Computed values

| formula | symmetry | system | method | work function φ [eV] |
|---|---|---|---|---|
| Ca2Ir | Fm-3m | (331) surface | r2SCAN | 2.81 |
| cubic Laves phase Co2Zr | - | (311) surface | r2SCAN | 4.07 |
| monoclinic Tc3Sc2Si4 | P2_1/c, no. 14 | (100) surface | r2SCAN | 4.54 |
| tetragonal Pd4Se | P-42_1c, no. 114 | (100) surface | r2SCAN | 4.95 |
| hexagonal Al3RuHf2 | P6_3/mmc, no. 194 | (11-20) surface | r2SCAN | 4.11 |
| hexagonal Al9NiCa | P6_3/mmc, no. 194 | (11-20) surface, spin-paired calculation | r2SCAN | 3.95 |
| hexagonal Y5Sb3 | P6_3/mcm, no. 193 | (10-12) surface | r2SCAN | 3.26 |
| rhombohedral OsV3Ta2 | R-3m, no. 166 | (11-20) surface | r2SCAN | 3.94 |